Calculated properties

We ran HSE06 hybrid DFT on holes in La4Ga2O9 in P21/c (remark: The holes are so heavy that they may hop rather than move in bands, which the calculation assumes) and found that its maximum power factor per unit relaxation time (PF/τ) at 300 K is 5.2 ×10¹⁰ W/(m K² s), its maximum power factor per unit relaxation time (PF/τ) at 600 K is 6.5 ×10¹⁰ W/(m K² s) and its maximum power factor per unit relaxation time (PF/τ) at 900 K is 6.6 ×10¹⁰ W/(m K² s).

We ran r2SCAN+rVV10 shifted to the HSE06 gap on C10H4Cl2N2S in P-1, No. 2 and found that its E_onset (direct absorption, α = 10/μm) is 2.51 eV.

When Cmc21 Ge2ON2(110) on R-3m Bi2Te3(0001) is calculated with r2SCAN+rVV10 with HSE06 band edges, the valence-band offset (Ge2ON2 minus Bi2Te3) is -1.22 eV and the conduction-band offset (Ge2ON2 minus Bi2Te3) is 3.14 eV.

When an As-on-Si substitution (AsSi) in silver orthosilicate in P42/n, No. 86 (μ_i fixed by the host's decomposition phases) is calculated with r2SCAN with HSE06 band edges, the defect formation energy ΔH_D,q (q = +1, E_F = E_V) is -0.31 eV.